Computed values

Calculations on Na2Ba(O2)(SO4) (space group Cmc21) with derived from HSE06, and from the study of self-trapping (r2SCAN+rVV10, with the carrier's self-interaction removed), with any spin-orbit correction yield a theoretical energy gap, corrected for any spin-orbit coupling, minus the depth of the self-trapped hole (STH) state measured from the VBM of 1.89 eV.
Calculations on U2Pt2Sn (space group P4_2/mnm, no. 136) with r²SCAN yield a ρ of 14.51 g/cm^3, a formation energy with respect to competing phases of -31 meV/atom, an atomisation energy per atom of 5.94 eV atom⁻¹ and a density of states at the Fermi level of 0.77 per eV per atom.
With r²SCAN, we obtain for TiWSiO7 (space group P2_1, no. 4) a modulus of elasticity in shear of 28 GPa and a tensile modulus of 72 GPa.
Calculations on ZnGeS2 (space group P-3m1, no. 164) with r2SCAN+rVV10 yield a K0 of 36 GPa.
Calculations on Ge31MoTe8Se24 (space group Cm) with r2SCAN+rVV10 yield a ρ of 5.64 g/cm^3, a formation energy with respect to competing phases of 104 meV/atom, an atomisation energy per atom of 3.50 eV atom⁻¹ and a density of states at the Fermi level of 0.08 per eV per atom.
Calculations on CaCuO2 (space group P4/mmm, no. 123) with HSE06 yield an E_f of -1.8 eV atom⁻¹.
Calculations on KBaZrSbO6 (space group P4/mmm) with r²SCAN yield a volume per atom of 14 Å^3/atom.
Calculations on Li8Cu6Te7 (space group R3) with r2SCAN+rVV10 yield a net spin moment of 0.0 Bohr magnetons per atom.
Calculations on InSnO2 (space group R-3m, no. 166) with r²SCAN yield a K0 of 121 GPa.
With r²SCAN, we obtain for Li4OCl2 (space group I4/mmm, no. 139) a modulus of elasticity in shear of 29 GPa and a tensile modulus of 72 GPa.
With DD-RSH-CAM with spin-orbit coupling, we obtain for orthorhombic perovskite cadmium hafnate a theoretical Eg^dir − Eg (DD-RSH-CAM) of 0.00 eV.
With r2SCAN+U+rVV10, we obtain for AgNiF6 (space group P-1, no. 2) a modulus of elasticity in shear of 21 GPa and a tensile modulus of 56 GPa.
With HSE06, we obtain for wolframite nickel(II) tungstate a theoretical bandgap energy of 4.0 eV. In the lab, it shows a band gap of 2.97 eV (wolframite).
Calculations on Hf10InGa3C6Sb (space group P3m1) with PBEsol yield a K0 of 143 GPa.
Calculations on HfZrAg2 (space group P4mm, no. 99) with r²SCAN yield a K0 of 121 GPa.
Calculations on EuBi17Sb6Se35Br (space group Pm, no. 6) with r2SCAN+rVV10 (remark: the magnetic order is undecided) yield a net spin moment of 0.1 Bohr magnetons per atom.